Simulation summary

[r2SCAN ΔSCF on r2SCAN+rVV10 geometries] hydroxylated m-ZrO₂(1̄11) at a bridging OH coverage of 4.5 nm⁻², surface Zr atom (bonded to 7 O and H; 1.2 Å below the adsorbate-free surface's top heavy atom) beside intact adsorbed SiH2(NEt2)2, coverage 0.75 × 10¹⁴ cm⁻² (remark: its lab check passed, but had no case like this; its calibration, in a metal, may not carry over; a bond of the surface opens; less sure for a transition metal in a compound): core-level Zr 3d5/2 binding energy (from the vacuum level of the adsorbate-free surface, calibrated to one measured line) = 186.35 eV
[PBEsol ΔSCF on r2SCAN+rVV10 geometries] α-cristobalite SiO2(101) with 4.9 single silanols per nm², Zr atom (in a molecule with no bond to the surface; bonded to 3 N and 5 C) of intact adsorbed ZrCp(NMe2)3, coverage 0.61 per nm² (remark: its lab check passed, but had no case like this; its calibration, in a metal, may not carry over; at best metastable, as a reacted form is lower; less sure for a transition metal in a compound): core-level Zr 3d5/2 binding energy (from the vacuum level of the adsorbate-free surface, calibrated to one measured line) = 185.90 eV